Compound, Space group, System, Functional, Remark, Result, experiment
orthorhombic ordered W0.5Mo0.5N(110) surface, Pmm2, 9.1 Å film, LDA, doubtful: it includes the strain energy of another functional's geometry, surface energy σ 2.4 J/m^2, -
cubic PdSiTi(110) surface, F-43m, 10.3 Å film, HSE03, "doubtful: the step to a band edge, which was taken from another method's bands, may not hold here", calculated direct band gap 0.543 eV, -
tetragonal ordered In0.25Ga0.25Al0.5N(100) surface, I-4, 4.6 Å film, r2SCAN+D3(BJ)-ATM, -, ionization energy 4.6 eV, -
trigonal Al3AsP2(11-20) surface, P3m1, 9.8 Å film, PET-OMat-S (machine-learned potential), -, surface energy σ 0.8 J/m^2, -
NbMoS2Se2, P3m1, "As substituting for S (next to 3 Mo), under -0.8% of biaxial strain in the (0001) plane, 1 in 8", GFN1-xTB (tight binding), -, density of states N(E) averaged over approximately E_F ± 0.4 eV 0.655 states/eV per atom, -
cubic ordered Zn0.25Cd0.75O, P-43m, "v_O⁰ center, 32-atom cell, from the pure elements", RPBE, doubtful: it includes the strain energy of another functional's geometry, formation energy E_f 2.0 eV, -
monoclinic ordered Al0.5Ga1.5SbBi, C2, -, PET-OMat-S+D3(BJ) (machine-learned potential), -, B_0 46 GPa, -
Ti3CN2, C2/m, "neutral Ti vacancy (site 2 of 4), 36-atom cell", r²SCAN, -, mean outward displacement of first-shell atoms from the defect site 0.083 angstrom; greatest distance moved by any host atom 0.125 angstrom, -
stishovite (O2Si), -, "(100) surface plane, 18.9 Å film", LDA, -, electron affinity 4.2 eV, O2Si (amorphous): electron affinity 0.9 eV (298 K)
orthorhombic ordered Ge0.5Sn0.5O2(010) surface, Cmmm, 9.8 Å film, PBEsol, -, average nearest-neighbor distance 1.934 angstrom; distance between the top and bottom atomic planes of the slab 9.020 angstrom; separation of the closest pair of atoms 1.846 angstrom, -
hexagonal Ag2O(11-20) surface, P-3m1, 12.8 Å film, PBE, -, calculated energy band gap 0.0 eV, bulk Ag2O (Pn-3m): band gap 1.35 eV (approximate)
2H-MoTe2, -, "nanosheet, 2 layers", r2SCAN+rVV10, doubtful, electron effective mass 0.53 m0, -
Rb3CuO2, P21/c, "K substituting for Rb (site 2 of 3), 1 in 12", HSE06, -, calculated largest eigenvalue gap in the neighborhood of the Fermi level 3.177 eV; calculated HOMO-LUMO gap 3.177 eV, -
alpha-OSn, P4/nmm, "H_i⁰ center, 32-atom cell, Sn-rich", PBE+D3(BJ), -, formation energy E_f 1.2 eV, -
TaWSi4, Cmmm, "(010) surface, 4.0 Å film", PBEsol, -, surface energy σ 2.5 J/m^2, -
cubic IK(110) surface, Pm-3m, 12.3 Å film, HSEsol, -, ionization energy 5.8 eV, IK (Fm-3m): ionisation energy 7.3 eV (photoemission threshold)
gamma-BrCu(110) surface, F-43m, 11.9 Å film, PBEsol, -, electron affinity 4.0 eV, -
MnTiP2, P-3m1, "Se substituting for P, 25% Se", RPBE, -, density of states N(E) averaged over approximately E_F ± 0.4 eV 0.685 states/eV per atom; spin polarization near the Fermi level -19.86 %; cell spin magnetic moment 5.766 μB; highest spin magnetic moment among all atomic sites 2.876 μB, -
orthorhombic NbO4Ti, F222, -, PBEsol+U, -, highest spin magnetic moment among all atomic sites 0.617 μB, -
perovskite H3KMg, -, "v_H⁰ center, 40-atom cell", PBEsol, -, mean outward displacement of first-shell atoms from the defect site 0.006 angstrom; greatest distance moved by any host atom 0.038 angstrom, -
monoclinic ordered Al0.5Ga0.5P0.5As0.5, Cm, -, GFN1-xTB (tight binding), -, maximum zone-centre vibrational frequency of the computational cell 387.9 cm^-1; energy relative to the composition-weighted average of Ga2PAs and Al2PAs in their P3m1 forms -38.02 meV/atom, -
tetragonal CoSi2(110) surface, P4/mmm, 9.5 Å film, PBEsol, -, average nearest-neighbor distance 2.268 angstrom; distance between the top and bottom atomic planes of the slab 7.840 angstrom; separation of the closest pair of atoms 2.205 angstrom, -
chlorargyrite (AgCl), -, "(001) surface plane, 16.8 Å film", MACE-MPA-0+D3(BJ) (machine-learned potential), -, surface energy σ 0.4 J/m^2, -
hexagonal La5Pb3, P63/mcm, -, r²SCAN, -, density of states N(E) averaged over approximately E_F ± 0.4 eV 0.878 states/eV per atom, -